Computed values

DFT (r2SCAN) predicts that the (001) facet of triclinic Bi$_3$O$_{12}$Sr$_5$ (P$\bar{1}$) has a surface energy of 0.88 J/m².
r2SCAN+rVV10 gives the (42$\bar{1}$) facet of monoclinic AsCdPSi (Cc) a surface energy of 0.88 J/m².